| Formula | Symmetry | System | Functional | Remark | Result | experiment |
|---|---|---|---|---|---|---|
| Ta2B(001) on top of BeS(110) | - | - | r²SCAN+rVV10 | - | shortest distance across the interface 2.46 Å; interface dipole barrier 0.684 eV | - |
| 1L-CF/1L-PtTeS | - | - | r²SCAN+rVV10 | - | interlayer binding energy per unit area 13.5 meV/Å²; interlayer separation 3.03 Å; interfacial dipole step ΔV -0.0170 eV | - |
| Mo(110) contact on Cu2O(110) | - | - | r²SCAN+rVV10 with HSE06 band edges | this method failed a lab check: a barrier's change between two metals on one substrate | n-SBH 0.909 eV; p-SBH 1.04 eV | - |
| Hf2La2O7 pyrochlore | - | - | r2SCAN | - | ρ_calc 7.93 g/cm³; energy relative to competing phases -70 meV atom⁻¹; atomization energy per atom 7.53 eV per atom | density 7.84 g/cm³ (pyrochlore) |
| CaAg(010) on top of CdAs2(100), coincidence cell 2 | - | - | r²SCAN+rVV10 | - | shortest distance across the interface 2.55 Å; interface dipole barrier -0.986 eV | - |
| Al5C3N(0001) on top of ε-GaSe(0001) | - | - | r²SCAN+rVV10 | - | work of separation 0.317 J/m2; shortest distance across the interface 3.28 Å; interface dipole barrier -0.0496 eV | - |
| Cu(111) on top of LuRh2(111), coincidence cell 2 | - | - | r²SCAN+rVV10 | - | work of separation 3.42 J/m2; shortest distance across the interface 2.42 Å; ΔΦ (Cu relative to LuRh2) -0.289 eV | - |
| Cu6YGe2 | P4/mmm, No. 123 | - | r2SCAN | - | ρ_calc 7.86 g/cm³; energy relative to competing phases 56 meV atom⁻¹; atomization energy per atom 4.17 eV per atom; D(E_F) 0.34 per eV per atom | - |
| Si0.71875Ge0.28125/Si0.25Ge0.75 on Ge(001) | - | - | HSE06 with spin–orbit coupling | - | conduction-band offset (Si0.25Ge0.75 minus Si0.71875Ge0.28125) 0.466 eV; valence-band offset (Si0.71875Ge0.28125 minus Si0.25Ge0.75) -0.234 eV; computed band gap of Si0.71875Ge0.28125 0.556 eV; computed band gap of Si0.25Ge0.75 0.788 eV | - |
| Au(100) on top of RbF(100) | - | - | r²SCAN+rVV10 | this method failed a lab check: work of separation | work of separation 0.355 J/m2 | - |
| Zn0.125Cd0.1875Mg0.6875Te/HgCdTe (Hg content 68.75%), pseudomorphic on MgTe(001) | - | - | HSE06 with spin–orbit coupling | - | conduction-band offset (Hg0.6875Cd0.3125Te minus Zn0.125Cd0.1875Mg0.6875Te) -1.52 eV; valence-band offset (Zn0.125Cd0.1875Mg0.6875Te minus Hg0.6875Cd0.3125Te) -0.812 eV; computed band gap of Zn0.125Cd0.1875Mg0.6875Te 2.43 eV; computed band gap of Hg0.6875Cd0.3125Te 0.0917 eV | - |
| I4/mmm In(110) on C2/m Nb6C5(021) | - | - | r²SCAN+rVV10 | - | work of separation 2.05 J/m2; shortest distance across the interface 2.31 Å; ΔΦ (In relative to Nb6C5) 0.705 eV | - |
| TiS3(001) on top of ZnTe(110) | - | - | r²SCAN+rVV10 | - | work of separation 0.229 J/m2; shortest distance across the interface 3.71 Å; interface dipole barrier 0.0385 eV | - |
| SnS2 on In2Se3-oct | - | - | r²SCAN+rVV10 with HSE06 band edges | - | conduction-band offset (SnS2 minus In2Se3-oct) 0.465 eV | - |
| CoY4Se3 | P2/c, No. 13 | - | r2SCAN | the crystal is unstable | energy liberated by reaction with solid Al 1.57 eV per Al atom | - |
| 1L-ZnPS3/1L-GaSe | - | - | r²SCAN+rVV10 | - | interlayer binding energy per unit area 13.0 meV/Å²; interlayer separation 3.57 Å; interfacial dipole step ΔV 0.0347 eV | - |
| Ta(110) on top of ZnTe(110) | - | - | r²SCAN+rVV10 | this method failed a lab check: work of separation | work of separation 2.03 J/m2 | - |
| Fe2ScSi2 | Pbcm, No. 57 | (011) facet | r2SCAN | - | work function Φ 4.18 eV | - |
| SiGe(110)/Ca3WO6(010) heterointerface | - | - | r²SCAN+rVV10 with HSE06 band edges | - | valence-band offset (SiGe minus Ca3WO6) 4.26 eV; conduction-band offset (SiGe minus Ca3WO6) 0.644 eV | - |
| NbFeSb(110) on top of Sb2Se3(100) | - | - | r²SCAN+rVV10 | - | work of separation 1.59 J/m2; shortest distance across the interface 2.35 Å; interface dipole barrier -0.148 eV | - |
| Sc3InN(100) on top of Mo(100), coincidence cell 4 | - | - | r²SCAN+rVV10 | - | work of separation 3.70 J/m2; shortest distance across the interface 2.24 Å; ΔΦ (Sc3InN relative to Mo) -0.635 eV | - |
| hexagonal MoS2(0001)/Si(110) heterointerface, coincidence cell 3 | - | - | r²SCAN+rVV10 with HSE06 band edges | - | valence-band offset (MoS2 minus Si) -0.158 eV; conduction-band offset (MoS2 minus Si) 0.173 eV | - |
| Im-3m Mo(100) on I-42m Zr3GeO8(001) | - | - | r²SCAN+rVV10 | - | shortest distance across the interface 2.04 Å; interface dipole barrier -0.606 eV | - |
| 1L-PtSeS/1L-PdS2 | - | - | r²SCAN+rVV10 with HSE06 band edges | - | conduction-band offset (PtSeS minus PdS2) -0.484 eV | - |